ordered TaW0.5Mo1.5 (space group P4/mmm) / LAK / cell volume per atom 17.0 Å³/atom
FeMnB2 (space group Amm2), (001)-plane biaxial strain: +4.5%, cell clamped out of plane / MACE-MPA-0 (machine-learned potential) (remark: without LO-TO splitting) / highest optical phonon frequency at Γ 623 1/cm
Zn4Mg3Se7 (space group R3) / DD-PBE0 / theoretical lowest direct bandgap 3.073 eV
Ca2ScTaO6 (space group R-3) / DFT (LDA) (remark: doubtful: it includes the strain energy of another functional's geometry) / enthalpy of formation -3.56 eV/atom